Computed values

Calculations on CaLaO2(O2) (Cm) with HSE06 yield a calculated lowest direct bandgap of 1.96 eV.
Calculations on CoIr3Ga4 (I4/mmm) with r²SCAN yield a D(EF) of 0.25 per eV per atom.
With r²SCAN+rVV10, we obtain for C2H2N4O12 (P21/c) a mean Bader charge on carbon atoms of 0.99 e, a mean Bader charge on hydrogen atoms of 0.18 e, a mean Bader charge on nitrogen atoms of 0.90 e and a mean Bader charge on oxygen atoms of -0.50 e.
Calculations on La4Sb2N2Se (C2/m) with r²SCAN+rVV10 yield a R(450 nm) of 34 %, a R(550 nm) of 32 %, a R(633 nm) of 29 % and a R(650 nm) of 29 %.
Calculations on CuTcCl6 (C2/m) with r²SCAN+rVV10 yield an effective mass of electrons at an angle of 2° to [101] of 1.1 m_0 and an electron mass parallel to the b-axis of 16 m_0.
Calculations on KCd(NO2)3 (R3) with r²SCAN yield a principal component of the electric field gradient at the nitrogen site of -11.0 ×10²¹ V/m², an asymmetry parameter η of the N EFG tensor of 0.32, a magnitude of e²qQ/h at the N site of 5.42 MHz and a highest ν_NQR(N) of 4.49 MHz.
With r²SCAN, we obtain for Gd2Hf2O7 (C2/m) a maximum spin moment within an atomic sphere of 6.84 μ_B.
With r²SCAN, we obtain for LaYPd5Si2 (P4/mmm) (remark: metallic, and in good metals electrons carry most of the heat) a K/μ of 2.81, a speed of sound (longitudinal) of 4.72 km/s, a S-wave velocity VS of 2.32 km/s, an average speed of sound of 2.60 km/s, a θD of 297 K and a κL,min of 0.76 W m⁻¹ K⁻¹.
Calculations on ScMgPtZn (F-43m) with r²SCAN yield a mean Bader charge on scandium atoms of 1.58 e, a mean Bader charge on magnesium atoms of 1.59 e, a mean Bader charge on platinum atoms of -2.41 e and a mean Bader charge on zinc atoms of -0.75 e.
Calculations on HgSb2I6 (P-31m) with r²SCAN+rVV10 yield an average volume per atom of 45.4 A^3/atom.
Calculations on Mg2Ga9Sn (P4/mmm) with r²SCAN yield a σ_abs/V for a small spherical nanoparticle in water at λ = 400–700 nm of 2.9 μm²/μm³ and a σ_abs/V for a small spherical nanoparticle in water at λ = 700–1350 nm of 0.75 μm²/μm³.
With r²SCAN shifted to the HSE06 gap, we obtain for Bi6MgO4(AsO4)4 (P-1) an index of refraction at 589 nm along a principal axis tilted 24° from b of 2.08, a refractive index for 589 nm light polarised at an angle of 43° to the a-axis of 2.12 and a refractive index (589 nm, 30° from c) of 2.13.